Computed values

With GGA-PBEsol, we obtain for delafossite YCuO2 in R-3m a volume of 15.1 Å³/atom.

With HSE06, we obtain for Li₄OBr₂ in I4/mmm a calculated smallest direct gap of 6.176 eV.